Simulation summary

We ran r²SCAN+rVV10 on ScIn4Cl7 (C2/m) and found that its hole effective mass along the b axis is 1.1 m_e, its mh* at 17° from [101] is 3.2 m_e and its hole band mass in a direction inclined at 22° to [001] is 26 m_e.